{"formula": "hydroxylated monoclinic HfO₂(1̄11) surface (2.3 terminal OH/nm², 2.3 bridging OH/nm²)", "case": "surface Hf atom (bonded to 6 O and H; 1.6 Å below the adsorbate-free surface's top heavy atom; one of 2 alike) beside intact adsorbed SiH4, adsorption density 0.76 nm⁻²", "xc": "r2SCAN on r2SCAN+rVV10 geometries", "net Bader charge of the hafnium atom in the ground state [e]": 2.60, "QTAIM charge of Hf in the presence of the core hole, including the hole's charge [e]": 2.70, "peak-to-peak variation of the initial-state hafnium 4f7/2 shift among like atoms [eV]": 0.07}